| crystal | case | method | remark | result |
|---|---|---|---|---|
| amorphous SiO2 slab terminated with OH at an areal density of 4.1 nm⁻² | etch step (*O)2SiF2 + PF3(g) → (*O)SiF3 + *OPF2 (PF3 breaking the Si-O back bond; once the site has reacted with 1 HF), Si center, neighbors before reaction F (1.57 Å), F (1.58 Å), O (1.60 Å) and O (1.61 Å), scission of the 1.61 Å bond, 1.45 nm² cell | r2SCAN+rVV10 | one patch of a glass that a learned potential made; one site of one small amorphous model; the surface is metastable, as it has a lower form | highest occupied level of the slab (before the step, relative to vacuum) -8.03 eV; lowest unoccupied level of the slab (before the step, relative to vacuum) -1.70 eV; change in the cell's outward dipole (at the transition state, from the surface before the step) -0.24 e Å |
| chlorine-covered Si(001) with a (2×1) reconstruction | reaction BH3(g) + Cl* → BH2* + HCl(g) (exchange with a surface group; the two bonds swap partners) at a surface Si atom, cell area 2.36 nm² | r2SCAN+rVV10 | its k-points omit Γ, so the gap may be too wide | highest occupied level of the slab (before the step, relative to vacuum) -6.37 eV; lowest unoccupied level of the slab (before the step, relative to vacuum) -4.53 eV; highest occupied level of the slab (after the step, with any gaseous product gone, relative to vacuum) -6.32 eV |